Calculated properties

C54 TiSi2(001) / 2.6 O atoms per nm² / bcc Mo(110) junction, bottom → top, 4:11 surface cells, max. strain 2%, θ = 13° between close-packed rows of successive crystals, axes a < b < c | r²SCAN (remark: an idealized interface) | average Bader charge per O atom in the interlayer: -1.61 e | nearest-neighbor O-Si distance (shortest): 1.73 Å | nearest-neighbor O-Ti distance (shortest): 2.00 Å | nearest-neighbor O-Mo distance (shortest): 2.93 Å
C40 TaSi2(0001)/O/C40 TaSi2(0001) junction with 3.4 O atoms/nm², stack order bottom → top, close-packed rows ∥ | r²SCAN (remark: an idealized interface) | average Bader charge per O atom in the interlayer: -1.67 e | nearest-neighbor O-Si distance (shortest): 1.72 Å | nearest-neighbor O-Ta distance (shortest): 2.08 Å
Os2Al3-type Ru2Al3(110) / 8 O atoms nm⁻² / Os2Al3-type Ru2Al3(110), stack order bottom → top, close-packed rows ∥ | r²SCAN (remark: an idealized interface; a lower structure may exist) | average Bader charge per O atom in the interlayer: -1.78 e | nearest-neighbor O-Al distance (shortest): 1.80 Å | nearest-neighbor O-Ru distance (shortest): 2.30 Å
C54-TiSi2(001)/O (15.3 nm⁻²)/C54-TiSi2(001) junction, bottom → top, 0° between close-packed rows, axes a < b < c | r²SCAN (remark: an idealized interface; a lower structure may exist) | average Bader charge per O atom in the interlayer: -1.54 e | nearest-neighbor O-Si distance (shortest): 1.58 Å | nearest-neighbor O-Ti distance (shortest): 1.92 Å